{"formula": "FeCo₂Ge₄", "sg": "C2/m, #12", "case": "biaxial ε_∥ = +0.8%, (001) plane", "xc": "GGA-PBEsol", "distance from Ge to its farthest first-shell neighbor [Å]": 2.459, "(001) out-of-plane strain [%]": -0.590}
{"formula": "Bi₂GeO₅", "sg": "Cmc2₁, #36", "case": "biaxial ε_∥ = +3%, (001) plane", "xc": "r2SCAN meta-GGA", "distance from Ge to its farthest first-shell neighbor [Å]": 1.802, "(001) out-of-plane strain [%]": -1.003}